First-principles data

* alpha-titanium, V_Ti-mediated Au_Ti diffusion, path: the lowest for long-range travel within one plane: RPBE migration energy barrier 0.77 eV
* α-quartz silicon dioxide, interstitial Pt diffusion, path: the lowest for long-range travel along one line, charge 0: PBEsol (remark: not checked against measurements) migration energy barrier 0.51 eV
* monoclinic Al8Mo3 in C2/m, #12, V_Al center, β = 101°: r²SCAN (remark: this method missed its lab check on diffusion in compounds; the path runs obliquely to this direction) migration barrier along c 1.15 eV, defect formation energy plus migration barrier along the c axis, stoichiometric crystal at 300 °C 3.28 eV
* hexagonal lanthanum(III) oxide, interstitial In diffusion, path: the lowest for long-range travel within one plane, charge +1: r²SCAN (remark: not checked against measurements) migration energy barrier 0.79 eV
* diffusion of the interstitial O in bulk C11b WSi2: RPBE (remark: not checked against measurements) activation energy for migration 0.88 eV
* hexagonal Ru (ruthenium metal) in P6_3/mmc, #194, Si diffusing by the vacancy mechanism, Ru-site substitutional–vacancy pair, vacancy also on the Ru site: r²SCAN (remark: not checked against measurements) in-plane migration barrier, (001) plane 1.75 eV, upper-bound activation energy for migration in three dimensions 1.77 eV, E_saddle,max (solute hops) − E_min (solute–vacancy pair) 0.64 eV, solute–vacancy binding energy (positive = attractive) 0.31 eV
* TiN (titanium mononitride), V_N-mediated P_N diffusion, path: the lowest for long-range travel: RPBE (remark: not checked against measurements) migration energy barrier 3.18 eV
* the Zr adatom on Al-terminated D023 Al3Zr(001), ideal cut, lowest-energy termination: RPBE (remark: the same calculation in r2SCAN missed its lab check on pure metals' adatoms; its lowest form is Zr on Al's site plus Al adatom; this ideal face wouldn't be stable in equilibrium) migration energy barrier 1.88 eV, E_f + E_m, stoichiometric, 300 °C 2.72 eV, saddle-point energy relative to the unreconstructed defect 0.91 eV
* orthorhombic TiSi2 (titanium disilicide) in Fddd, #70, interstitial Fe diffusion, lattice parameters a < b < c: RPBE on r2SCAN geometries (remark: not checked against measurements) barrier to long-range 3D migration 1.48 eV, dissolution energy of Fe at the rate-limiting saddle point (reference: bulk iron) 2.77 eV
* Ge (germanium), interstitial Hf diffusion, path: the lowest for long-range travel, charge +2: HSE06 migration energy barrier 1.61 eV
* CaF2-type nickel disilicide, V_Si-mediated Ge_Si diffusion, path: the lowest for long-range travel: r²SCAN (remark: not checked against measurements) migration energy barrier 1.43 eV, volume of migration, defined as +∂E_m/∂p 3.0 Å^3, lowest slope of migration energy vs. tensile biaxial strain in the (001) plane among hop orientations -36 meV/%, maximum ∂E_m/∂ε_biax over orientations, (001) plane, tensile strain positive 5 meV/%, minimum strain derivative of the migration barrier over orientations, uniaxial stress along [100] (tensile strain positive) -19 meV/%, max. dE_m/dε over orientations (uniaxial stress ∥ [100], tensile ε > 0) 4 meV/%
* cubic diamond (carbon), interstitial Ti diffusion, path: the lowest for long-range travel, charge 0: PBEsol migration energy barrier 1.53 eV